Simulation summary

We ran rev-vdW-DF2 on the band of the O-H stretch of weakly hydrogen-bonded OH bonded to Si (the higher in wavenumber of 2 such; 3 modes per cell) at the reacting site before the step O-H* + RuCpEt(CO)2 → O-Ru(C5H5)(CO)2* + C2H6 on α-cristobalite SiO2(101) with 4.9 single silanols per nm² (1.6 nm² cell) (remark: such values missed their lab check in r2SCAN+rVV10) and found that its intensity-weighted harmonic frequency ΣI_iω_i/ΣI_i is 3622 1/cm.